DFT results

compound & space group & system & method & remark & result \\
\hline
Ru & P6$_3$/mmc, no. 194 & unsupported (11$\bar{2}$0) film with a thickness of 1.22 nm, made, thickness 9 ML, temperature 300 K, current direction [1$\bar{1}$00] & r²SCAN & not checked against measurements; magnetic here, unlike the bulk, perhaps spuriously; functionals differ widely on its moments & G$_{ball}$/W (ΔE$_F$ = -0.2 eV) 9.81 G₀/nm; G$_{ball}$/W (ΔE$_F$ = -0.1 eV) 10.5 G₀/nm; G$_{ball}$/W (ΔE$_F$ = +0.1 eV) 12.5 G₀/nm; G$_{ball}$/W (ΔE$_F$ = +0.2 eV) 12.7 G₀/nm \\
Ir & Fm$\bar{3}$m, no. 225 & unsupported (110) film with a thickness of 1.09 nm, made, 8 layers of atoms, upper face decorated with ordered chlorine adatoms (9.5 nm⁻²), J ∥ [001], T = 300 K & PBEsol + non-self-consistent spin-orbit coupling on rescaled r2SCAN geometries & not checked against measurements; functionals differ widely on its moments; the adsorbed atoms are so close that they probably repel and overlap & G$_{ball}$/W (ΔE$_F$ = -0.2 eV) 11.2 G₀/nm; G$_{ball}$/W (ΔE$_F$ = -0.1 eV) 11.2 G₀/nm; G$_{ball}$/W (ΔE$_F$ = +0.1 eV) 13.7 G₀/nm; G$_{ball}$/W (ΔE$_F$ = +0.2 eV) 13.6 G₀/nm \\
TaN & P$\bar{6}$m2, no. 187 & unsupported (10$\bar{1}$0) film with a thickness of 1.78 nm, made, 14 atomic layers thick, inequivalent surfaces, Ta termination on top, current in the [1$\bar{2}$10] direction at 300 K & PBEsol + non-self-consistent spin-orbit coupling on rescaled r2SCAN geometries & not checked against measurements & G$_{ball}$/W (ΔE$_F$ = -0.2 eV) 10.9 G₀/nm; G$_{ball}$/W (ΔE$_F$ = -0.1 eV) 11.2 G₀/nm; G$_{ball}$/W (ΔE$_F$ = +0.1 eV) 7.72 G₀/nm; G$_{ball}$/W (ΔE$_F$ = +0.2 eV) 7.17 G₀/nm \\
Ag & Fm-3m & free-standing 0.71 nm thick (111) film, 3 atomic layers, 300 K, current along [10-1] & RPBE on rescaled r2SCAN geometries & not checked against measurements & ballistic conductance per unit width G/W 8.50 G₀/nm; ballistic conductance per unit cross-sectional area 0.903 ×10¹⁵ S/m²; ballistic conductance per area normalized to the bulk value 1.04; (σ/τ)/(σ/τ)_bulk at equal constant τ 1.02 \\
Al$_3$Sc & Pm$\bar{3}$m, no. 221 & unsupported (100) film with a thickness of 3.06 nm, made, 15 atomic layers, Al-terminated on both sides, T = 300 K, transport along [011] & r²SCAN & not checked against measurements & G$_{ball}$/W (ΔE$_F$ = -0.2 eV) 21.1 G₀/nm; G$_{ball}$/W (ΔE$_F$ = -0.1 eV) 20.5 G₀/nm; G$_{ball}$/W (ΔE$_F$ = +0.1 eV) 19.6 G₀/nm; G$_{ball}$/W (ΔE$_F$ = +0.2 eV) 18.9 G₀/nm \\
CoSi$_2$ & Fm$\bar{3}$m, no. 225 & unsupported (110) film with a thickness of 0.75 nm, made, 4 layers of atoms, upper face decorated with ordered oxygen adatoms (5 nm⁻²), J ∥ [001], T = 300 K & RPBE on rescaled r2SCAN geometries & not checked against measurements & G$_{ball}$/W (ΔE$_F$ = -0.2 eV) 6.61 G₀/nm; G$_{ball}$/W (ΔE$_F$ = -0.1 eV) 5.82 G₀/nm; G$_{ball}$/W (ΔE$_F$ = +0.1 eV) 4.57 G₀/nm; G$_{ball}$/W (ΔE$_F$ = +0.2 eV) 4.51 G₀/nm \\
NiAl & Pm$\bar{3}$m, no. 221 & unsupported (110) film with a thickness of 1.21 nm, made, thickness 6 ML, temperature 300 K, current direction [001] & PBEsol on rescaled r2SCAN geometries & not checked against measurements & G$_{ball}$/W (ΔE$_F$ = -0.2 eV) 15.6 G₀/nm; G$_{ball}$/W (ΔE$_F$ = -0.1 eV) 16.5 G₀/nm; G$_{ball}$/W (ΔE$_F$ = +0.1 eV) 14.9 G₀/nm; G$_{ball}$/W (ΔE$_F$ = +0.2 eV) 14.3 G₀/nm \\
NiSi$_2$ & Fm$\bar{3}$m, no. 225 & unsupported (100) film with a thickness of 0.72 nm, made, 5 atomic layers, Si-terminated on both sides, T = 300 K, transport along [011] & r²SCAN & not checked against measurements & ballistic conductance per unit width G/W 9.07 G₀/nm; ballistic conductance per unit cross-sectional area 0.980 ×10¹⁵ S/m²; ballistic conductance per area normalized to the bulk value 1.78; (σ/τ)/(σ/τ)_bulk at equal constant τ 2.37 \\
Cu & Fm$\bar{3}$m, no. 225 & unsupported (111) film with a thickness of 0.62 nm, made, 3 layers of atoms, upper face decorated with ordered nitrogen adatoms (9 nm⁻²), J ∥ [1$\bar{2}$1], T = 300 K & r²SCAN & not checked against measurements; the adsorbed layer is unstable against desorbing as molecules & G$_{ball}$/W (ΔE$_F$ = -0.2 eV) 6.47 G₀/nm; G$_{ball}$/W (ΔE$_F$ = -0.1 eV) 6.67 G₀/nm; G$_{ball}$/W (ΔE$_F$ = +0.1 eV) 5.24 G₀/nm; G$_{ball}$/W (ΔE$_F$ = +0.2 eV) 4.05 G₀/nm \\
ZrN & Fm$\bar{3}$m, no. 225 & unsupported (100) film with a thickness of 0.92 nm, made, thickness 4 ML, temperature 300 K, current direction [001] & PBEsol + non-self-consistent spin-orbit coupling on rescaled r2SCAN geometries & not checked against measurements & ballistic conductance per unit width G/W 11.2 G₀/nm; ballistic conductance per unit cross-sectional area 0.950 ×10¹⁵ S/m²; ballistic conductance per area normalized to the bulk value 0.903; (σ/τ)/(σ/τ)_bulk at equal constant τ 0.774 \\
IrAl & Pm$\bar{3}$m, no. 221 & unsupported (110) film with a thickness of 1.06 nm, made, 5 layers of atoms, upper face decorated with ordered oxygen adatoms (7.9 nm⁻²), J ∥ [1$\bar{1}$0], T = 300 K & PBEsol on rescaled r2SCAN geometries & not checked against measurements & G$_{ball}$/W (ΔE$_F$ = -0.2 eV) 3.95 G₀/nm; G$_{ball}$/W (ΔE$_F$ = -0.1 eV) 4.07 G₀/nm; G$_{ball}$/W (ΔE$_F$ = +0.1 eV) 3.90 G₀/nm; G$_{ball}$/W (ΔE$_F$ = +0.2 eV) 3.82 G₀/nm \\
Mo & Im$\bar{3}$m, no. 229 & unsupported (111) film with a thickness of 2.28 nm, made, thickness 25 ML, temperature 300 K, current direction [1$\bar{2}$1] & r²SCAN & not checked against measurements & G$_{ball}$/W (ΔE$_F$ = -0.2 eV) 16.2 G₀/nm; G$_{ball}$/W (ΔE$_F$ = -0.1 eV) 13.8 G₀/nm; G$_{ball}$/W (ΔE$_F$ = +0.1 eV) 13.9 G₀/nm; G$_{ball}$/W (ΔE$_F$ = +0.2 eV) 16.6 G₀/nm \\
RuAl & Pm$\bar{3}$m, no. 221 & unsupported (110) film with a thickness of 0.42 nm, made, thickness 2 ML, temperature 300 K, current direction [1$\bar{1}$0] & RPBE on rescaled r2SCAN geometries & not checked against measurements & ballistic conductance per unit width G/W 5.74 G₀/nm; ballistic conductance per unit cross-sectional area 1.04 ×10¹⁵ S/m²; ballistic conductance per area normalized to the bulk value 0.784; (σ/τ)/(σ/τ)_bulk at equal constant τ 0.653 \\
MoP & P$\bar{6}$m2, no. 187 & unsupported (10$\bar{1}$0) film with a thickness of 0.84 nm, made, 6-atomic-layer slab with inequivalent surfaces, ordered F overlayer adsorbed on the P-terminated top at a coverage of 9.7 atoms nm⁻², current in the [1$\bar{2}$10] direction at 300 K & PBEsol + non-self-consistent spin-orbit coupling on rescaled r2SCAN geometries & not checked against measurements & ballistic conductance per unit width G/W 7.66 G₀/nm; ballistic conductance per unit cross-sectional area 0.711 ×10¹⁵ S/m²; ballistic conductance per area normalized to the bulk value 1.13; (σ/τ)/(σ/τ)_bulk at equal constant τ 0.709; ballistic conductance ratio G/G$_{clean}$ (same crystallographic direction) 0.971 \\
Rh & Fm$\bar{3}$m, no. 225 & unsupported (110) film with a thickness of 0.4 nm, made, thickness 3 ML, temperature 300 K, current direction [1$\bar{1}$0] & RPBE on rescaled r2SCAN geometries & not checked against measurements; functionals differ widely on its moments & G$_{ball}$/W (ΔE$_F$ = -0.2 eV) 9.79 G₀/nm; G$_{ball}$/W (ΔE$_F$ = -0.1 eV) 9.51 G₀/nm; G$_{ball}$/W (ΔE$_F$ = +0.1 eV) 10.1 G₀/nm; G$_{ball}$/W (ΔE$_F$ = +0.2 eV) 11.7 G₀/nm \\
Pt & Fm$\bar{3}$m, no. 225 & unsupported (100) film with a thickness of 2.94 nm, made, thickness 15 ML, temperature 300 K, current direction [011] & r2SCAN on rescaled PBEsol geometries & not checked against measurements & G$_{ball}$/W (ΔE$_F$ = -0.2 eV) 66.3 G₀/nm; G$_{ball}$/W (ΔE$_F$ = -0.1 eV) 65.5 G₀/nm; G$_{ball}$/W (ΔE$_F$ = +0.1 eV) 55.1 G₀/nm; G$_{ball}$/W (ΔE$_F$ = +0.2 eV) 50.0 G₀/nm \\